When the band of the antisymmetric C-H stretch of CH3 bonded to Si (2 modes per cell) at the reacting site after the step SiHMe3 → SiMe3* + H* on Ru(0001) with no preadsorbed species (A_cell = 1.0 nm²) is calculated with PBEsol (remark: the product may have lower forms), the mean length of the stretching bonds is 1.103 Å.

We ran r2SCAN+rVV10 on the band of the Si-O stretch of O bonded to Mo and Si (mixed with the Mo-O stretch of O bonded to Mo and Si; bend of GeH bonded to three Si; one mode per cell) at the reacting site after the step O-H* + MoO2Cl2 → O-MoO2Cl* + HCl on Si₀.₅Ge₀.₅(100), dimers OH-terminated on Si and H-terminated on Ge, alternating sides along the row (A_cell = 1.2 nm²) (remark: one random arrangement of the alloy; the product may have lower forms) and found that its mean length of the stretching bonds is 1.692 Å, its Cartesian force constant between the bond's two atoms (along the bond) is 15.2 eV/Å² and its share of the named motion in the band is 32 %.

When the band of the Si-O stretch of OH bonded to Si (mixed with the motion of the slab's own bonds; the higher in wavenumber of 2 such; one mode per cell) at the reacting site after the step O-H* + SiMe3(NMe2) → O-SiMe3* + HNMe2 on α-quartz SiO₂(0001) with 9.7 geminal silanols per nm² (A_cell = 1.4 nm²) is calculated with PBEsol (remark: the product may have lower forms), the mean length of the stretching bonds is 1.605 Å.

When the band of the C-H stretch of CH3 bonded to two Rh (the lower in wavenumber of 2 such; one mode per cell) at the reacting site after the step OMe* → O* + CH3* (earlier: OMe is adsorbed alone) on bare Rh(111) (1.0 nm² cell) is calculated with rev-vdW-DF2 (remark: the product may have lower forms), the mean length of the stretching bonds is 1.153 Å.

When the band of the antisymmetric N-C stretch of CH3 bonded to N (the highest in wavenumber of 3 such; one mode per cell) at the reacting site after the step Ti(NMe2)4 → Ti(NMe2)3* + NMe2* on bare Ir(111) (1.0 nm² cell) is calculated with rev-vdW-DF2 (remark: the product may have lower forms), the mean length of the stretching bonds is 1.450 Å.

We ran r2SCAN+rVV10 on the band of the In-N stretch of N bonded to two C and In (mixed with the skeletal bend at N bonded to two C and In; one mode per cell) at the reacting site after the step SiMe3(NMe2) → SiMe3* + NMe2* on bare InP(110) surface with no adsorbates (A_cell = 1.5 nm²) (remark: the product may have lower forms) and found that its mean length of the stretching bonds is 2.087 Å, its Cartesian force constant between the bond's two atoms (along the bond) is 10.9 eV/Å² and its share of the named motion in the band is 42 %.

We ran r2SCAN+rVV10 on the band of the C-C stretch of CH bonded to two C and Ru (mixed with the bend of CH bonded to two C and Ru; the higher in wavenumber of 2 such; 2 modes per cell) at the reacting site after the step RuCp2 → Ru(C5H5)* + C5H5* on bare W(110) (1.1 nm² cell) (remark: the product may have lower forms) and found that its mean length of the stretching bonds is 1.423 Å, its Cartesian force constant between the bond's two atoms (along the bond) is 28.0 eV/Å² and its share of the named motion in the band is 78 %.

We ran PBEsol on the band of the symmetric C-H stretch of CH3 bonded to N (8 modes per cell) at the reacting site after the step Hf(NMe2)4 → Hf(NMe2)3* + NMe2* on bare GaN(101̄0) surface with no adsorbates (A_cell = 1.0 nm²) (remark: the product may have lower forms) and found that its mean length of the stretching bonds is 1.110 Å.

When the band of the Hf-O stretch of OH bonded to three Hf (the lower in wavenumber of 2 such; one mode per cell) at the reacting site before the step O-H* + O-HfCl3* → (O)2HfCl2* + HCl (earlier: HfCl4 binds at O-H and loses Cl as HCl; one surface proton had also moved) on hydroxylated m-HfO₂(001) surface at a bridging OH coverage of 7.6 nm⁻² (A_cell = 1.1 nm²) is calculated with rev-vdW-DF2, the mean length of the stretching bonds is 2.234 Å.

When the band of the Hf-N stretch of N bonded to two C and Hf (mixed with the rock of CH3 bonded to N; symmetric N-C stretch of CH3 bonded to N; the higher in wavenumber of 2 such; one mode per cell) at the reacting site after the step HfCp(NMe2)3 → Hf(C5H5)(NMe2)2* + NMe2* on clean Si(100)-p(2×2) with buckled dimers (A_cell = 1.2 nm²) is calculated with r2SCAN+rVV10 (remark: the product may have lower forms), the mean length of the stretching bonds is 2.020 Å, the Cartesian force constant between the bond's two atoms (along the bond) is 17.5 eV/Å² and the share of the named motion in the band is 42 %.

We ran r2SCAN+rVV10 on the band of the O-H stretch of weakly hydrogen-bonded OH bonded to two Al (the lower in wavenumber of 2 such; one mode per cell) at the reacting site before the step O-H* + O-SiMe2(NMe2)* → (O)2SiMe2* + HNMe2 (earlier: SiMe2(NMe2)2 binds at O-H and loses NMe2 as HNMe2) on hydroxylated α-Al₂O₃(0001) surface with 15.3 bridging OH groups per nm² (A_cell = 1.4 nm²) and found that its mean length of the stretching bonds is 0.957 Å, its Cartesian force constant between the bond's two atoms (along the bond) is 50.4 eV/Å² and its hydrogen-bond length from H to C is 2.36 Å.

We ran rev-vdW-DF2 on the band of the Si-N stretch of NH2 bonded to Si (mixed with the motion of the slab's own bonds; the higher in wavenumber of 2 such; 2 modes per cell) at the reacting site after the step N-H* + SiMe3(NMe2) → N-SiMe3* + HNMe2 on amorphous Si3N4 with 4.3 NH2 and 4.3 NH per nm² (1.2 nm² cell) (remark: one small patch, and a learned potential made the glass; the product may have lower forms) and found that its mean length of the stretching bonds is 1.734 Å.

When the band of the antisymmetric N-H stretch of weakly hydrogen-bonded NH2 bonded to Hf (one mode per cell) at the reacting site before the step N-H* + N-Hf(NH2)3* → (N)2Hf(NH2)2* + NH3 (earlier: HfCl4 binds at N-H and loses Cl as HCl, then NH3 replaces the grafted group's Cl with NH2, releasing HCl (three times)) on AlN(10-10), with one NH2 on each top Al and one H on each top N (0.9 nm² cell) is calculated with PBEsol (remark: another conformer than in r2SCAN+rVV10), the mean length of the stretching bonds is 1.026 Å.

We ran PBEsol on the band of the Al-F stretch of F bonded to Al and Mo (mixed with the Mo-F stretch of F bonded to Mo; the higher in wavenumber of 2 such; one mode per cell) at the reacting site after the step MoF6 → MoF5* + F* on Al(111) with no preadsorbed species (A_cell = 1.1 nm²) (remark: the product may have lower forms) and found that its mean length of the stretching bonds is 1.778 Å.

We ran r2SCAN+rVV10 on the band of the symmetric P-H stretch of PH2 bonded to Si (one mode per cell) at the reacting site after the step PH3(g) → PH2* + H* (at the two atoms of one dimer (bare Si and bare Si)) on clean Si₀.₂₅Ge₀.₇₅(001)-2×1 (A_cell = 2.5 nm²) (remark: the product may have lower forms) and found that its mean length of the stretching bonds is 1.424 Å and its Cartesian force constant between the bond's two atoms (along the bond) is 19.4 eV/Å².

When the band of the O-H stretch of hydrogen-bonded OH bonded to Ga and In (one mode per cell) at the reacting site after the step O-AlCl2* + H2O → O-AlCl(OH)* + HCl (earlier: AlCl3 monomer binds at O-H and loses Cl as HCl) on amorphous InGaZnO₄ surface with 6.9 OH groups per nm² (A_cell = 1.2 nm²) is calculated with PBEsol (remark: one small patch, and a learned potential made the glass; the product may have lower forms), the mean length of the stretching bonds is 1.008 Å.

When the band of the C-H stretch of CH3 bonded to N (the lower in wavenumber of 2 such; one mode per cell) at the reacting site after the step Ge-H* + Hf(NEtMe)4 → Ge-NEtMe* + HfH(NEtMe)3 on Ge(100)-(2×1), with one H on each dimer atom (1.3 nm² cell) is calculated with rev-vdW-DF2 (remark: the product may have lower forms), the mean length of the stretching bonds is 1.112 Å.

When the band of the antisymmetric Mo-N stretch of NH bonded to three Mo (the higher in wavenumber of 2 such; one mode per cell) at the reacting site after the step NH2* → NH* + H* (earlier: NH2 is adsorbed alone) on Mo(110) with no preadsorbed species (A_cell = 1.1 nm²) is calculated with r2SCAN+rVV10 (remark: the product may have lower forms), the mean length of the stretching bonds is 2.092 Å and the Cartesian force constant between the bond's two atoms (along the bond) is 7.6 eV/Å².

When the band of the O-H stretch of OH bonded to three Y (one mode per cell) at the reacting site after the step O-H* + MoO2Cl2 → O-MoO2Cl* + HCl on (111)-oriented bixbyite Y₂O₃ with a hydroxylated surface (bridging OH: 3.1 nm⁻²) (A_cell = 1.9 nm²) is calculated with rev-vdW-DF2 (remark: the product may have lower forms), the mean length of the stretching bonds is 0.971 Å.

When the band of the Mo-O stretch of O bonded to Mo and Sn (one mode per cell) at the reacting site after the step MoO2Cl2 → MoO2Cl* + Cl* on adsorbate-free rutile SnO₂(110) (A_cell = 1.3 nm²) is calculated with r2SCAN+rVV10 (remark: the product may have lower forms), the mean length of the stretching bonds is 1.786 Å and the Cartesian force constant between the bond's two atoms (along the bond) is 27.1 eV/Å².

We ran r2SCAN+rVV10 on the band of the antisymmetric C-H stretch of CH3 bonded to N (the higher in wavenumber of 2 such; one mode per cell) at the reacting site after the step SiMe3(NMe2) → SiMe3* + NMe2* on bare (1̄11) surface of monoclinic ZrO₂ (A_cell = 1.3 nm²) (remark: the product may have lower forms) and found that its mean length of the stretching bonds is 1.095 Å and its Cartesian force constant between the bond's two atoms (along the bond) is 29.2 eV/Å².

We ran r2SCAN+rVV10 on the band of the antisymmetric C-H stretch of CH3 bonded to N (the higher in wavenumber of 2 such; 2 modes per cell) at the reacting site after the step SiMe3(NMe2) → SiMe3* + NMe2* on bare β-Ga2O3(010) (1.4 nm² cell) (remark: the product may have lower forms) and found that its mean length of the stretching bonds is 1.089 Å and its Cartesian force constant between the bond's two atoms (along the bond) is 31.0 eV/Å².